rev-vdW-DF2 predicts that Hf1 S1 Se5 V2 [P3m1] (keeping the HfZr$_{2}$SSe$_{5}$ lattice) has an electronic density of states near the Fermi level (within about 0.2 eV) of 0.732 states/eV per atom, a spin polarization around the Fermi energy of 82.44 % and a maximum spin magnetic moment on a single atom of 1.386 μB.